Task: estimate the HSE06 result for Al on Hf's site next to Ga on Hf's site in HfZrO4 in Pc (polar orthorhombic phase, Hf and Zr in alternate (001) planes, charge -1, spin 1/2, about C1 symmetry, nucleus: Zr with 7 O at 2.05 to 2.34 Å, 3.5 Å from the atom with the most spin) (remark: this charge is never the stable one; the isotropic part is numerically unsure by about 3 MHz; the isotropic part lacks core polarization).
Answer: ⁹¹Zr isotropic hyperfine coupling constant 3.03 MHz

Task: estimate the DD-PBE0 on HSE06 geometries result for the titanium-scandium pair ($\mathrm{Ti_{Zr}}$–$\mathrm{Sc_{Zr}}$) in monoclinic zirconium oxide in P2$_{1}$/c, No. 14 (charge 0, spin 1/2, about C1 symmetry, nucleus: Zr with 7 O at 2.06 to 2.26 Å, 2.26 Å from the atom with the most spin) (remark: a lower, rearranged state exists; the isotropic part is numerically unsure by about 3 MHz; the isotropic part lacks core polarization).
Answer: ⁹¹Zr isotropic hyperfine coupling constant 8.89 MHz